Computed values

α-alumina, ruthenium in an interstitial position, most stable geometry for each charge state; DFT-r2SCAN (remark: the supercell may bias an open shell's anisotropy; not checked against measurements); gradient of formation energy against tensile biaxial strain, (001) plane, charge +1, p-type limit (E$_{F}$ at VBM) -282 meV/%; strain sensitivity of the defect formation energy under [100] uniaxial tensile stress, signed minimum over orientations (q = +1, Fermi level at VBM) -122 meV/%; maximum strain derivative of the defect formation energy over orientations, uniaxial tension along [100], charge state +1, Fermi level at the VBM -82 meV/%
HZO (Pc, No. 7), oxygen divacancy, ordered alloy, lowest-energy configuration for each charge state; DFT-HSE06 (remark: the pair may not be bound; not checked against measurements); gradient of formation energy against tensile biaxial strain, (001) plane, charge +4, p-type limit (E$_{F}$ at VBM) 44 meV/%; slope of defect formation energy vs. tensile strain, uniaxial stress along [100], charge +4, Fermi level at the valence band edge 19 meV/%
rutile SnO2 (P42/mnm), interstitial O, in its lowest form at each charge; DFT-HSE06 (remark: the supercell may bias an open shell's anisotropy; not checked against measurements); gradient of formation energy against tensile biaxial strain, (001) plane, charge +1, p-type limit (E$_{F}$ at VBM) -126 meV/%; strain sensitivity of the defect formation energy under [100] uniaxial tensile stress, signed minimum over orientations (q = +1, Fermi level at VBM) -28 meV/%; maximum strain derivative of the defect formation energy over orientations, uniaxial tension along [100], charge state +1, Fermi level at the VBM -24 meV/%
m-hafnium oxide, vacancy on the oxygen sublattice next to substitutional tungsten on the hafnium site, most stable geometry for each charge state; DFT-HSE06 (remark: the supercell may bias an open shell's anisotropy; not checked against measurements); gradient of formation energy against tensile biaxial strain, (001) plane, charge +1, p-type limit (E$_{F}$ at VBM) 134 meV/%; slope of defect formation energy vs. tensile strain, uniaxial stress along [100], charge +1, Fermi level at the valence band edge 60 meV/%
MgO (Fm-3m), N on O's site next to a vacancy of O, in its lowest form at each charge; DD-r2SCAN (remark: the supercell may bias an open shell's anisotropy; not checked against measurements); min. slope of formation energy vs. (001) biaxial tensile strain across orientational variants of the defect, charge 0 -95 meV/%; maximum dE_f/dε over defect orientations for biaxial tensile strain in the (001) plane, charge state 0 -75 meV/%; dE_f/dε for uniaxial stress ∥ [110] (ε > 0 in tension, q = 0, min. over orientations) -44 meV/%; strain derivative of the defect formation energy for uniaxial stress along [110] (tensile strain positive), charge state 0, maximum over defect orientations -27 meV/%
beta-gallium oxide (C2/m, No. 12), oxygen interstitial next to substitutional germanium on the gallium site, most stable geometry for each charge state; DFT-HSE06 (remark: the pair may not be bound; the supercell may bias an open shell's anisotropy; not checked against measurements); gradient of formation energy against tensile biaxial strain, (001) plane, charge +2, p-type limit (E$_{F}$ at VBM) -136 meV/%; slope of defect formation energy vs. tensile strain, uniaxial stress along [100], charge +2, Fermi level at the valence band edge -18 meV/%
rutile germanium dioxide (P4$_{2}$/mnm, No. 136), vacancy on the germanium sublattice next to substitutional arsenic on the germanium site, most stable geometry for each charge state; HSEsol (remark: the supercell may bias an open shell's anisotropy; not checked against measurements); gradient of formation energy against tensile biaxial strain, (001) plane, charge -2, p-type limit (E$_{F}$ at VBM) -159 meV/%; strain sensitivity of the defect formation energy under [100] uniaxial tensile stress, signed minimum over orientations (q = -2, Fermi level at VBM) -54 meV/%; maximum strain derivative of the defect formation energy over orientations, uniaxial tension along [100], charge state -2, Fermi level at the VBM -29 meV/%
IGZO (P2/m, No. 10), substitutional tungsten on the gallium site, cations ordered, energetically most favourable configuration at each charge; DD-r2SCAN (remark: the supercell may bias an open shell's anisotropy; not checked against measurements); gradient of formation energy against tensile biaxial strain, (001) plane, charge +1, p-type limit (E$_{F}$ at VBM) 34 meV/%; slope of defect formation energy vs. tensile strain, uniaxial stress along [100], charge +1, Fermi level at the valence band edge 8 meV/%
quartz (silica) (P3$_{2}$21, No. 154), substitutional rhenium on the silicon site, most stable geometry for each charge state; DD-r2SCAN (remark: the supercell may bias an open shell's anisotropy; not checked against measurements); gradient of formation energy against tensile biaxial strain, (001) plane, charge +2, p-type limit (E$_{F}$ at VBM) 41 meV/%; strain sensitivity of the defect formation energy under [100] uniaxial tensile stress, signed minimum over orientations (q = +2, Fermi level at VBM) 14 meV/%; maximum strain derivative of the defect formation energy over orientations, uniaxial tension along [100], charge state +2, Fermi level at the VBM 25 meV/%
beta-Si3N4 (P63/m), interstitial Ta, in its lowest form at each charge; DD-r2SCAN (remark: the supercell may bias an open shell's anisotropy; not checked against measurements); gradient of formation energy against tensile biaxial strain, (001) plane, charge +2, p-type limit (E$_{F}$ at VBM) -142 meV/%; slope of defect formation energy vs. tensile strain, uniaxial stress along [100], charge +2, Fermi level at the valence band edge -41 meV/%
hexagonal lanthanum oxide (P-3m1, No. 164), vacancy on the oxygen sublattice next to substitutional silicon on the lanthanum site, most stable geometry for each charge state; DD-r2SCAN (remark: the supercell may bias an open shell's anisotropy; not checked against measurements); gradient of formation energy against tensile biaxial strain, (001) plane, charge +2, p-type limit (E$_{F}$ at VBM) 260 meV/%; strain sensitivity of the defect formation energy under [100] uniaxial tensile stress, signed minimum over orientations (q = +2, Fermi level at VBM) -1 meV/%; maximum strain derivative of the defect formation energy over orientations, uniaxial tension along [100], charge state +2, Fermi level at the VBM 76 meV/%
bixbyite In2O3 (Ia-3), vacancy of O, in its lowest form at each charge; DFT-HSE06 (remark: the supercell may bias an open shell's anisotropy; not checked against measurements); minimum dE_f/dε over defect orientations for biaxial tensile strain in the (001) plane, q = +1, E$_{F}$ at the VBM -41 meV/%; upper bound over defect orientations of the formation energy change per unit tensile biaxial strain in the (001) plane, charge +1, Fermi level at VBM -37 meV/%; strain sensitivity of the defect formation energy under [110] uniaxial tensile stress, signed minimum over orientations (q = +1, Fermi level at VBM) -34 meV/%; maximum strain derivative of the defect formation energy over orientations, uniaxial tension along [110], charge state +1, Fermi level at the VBM 7 meV/%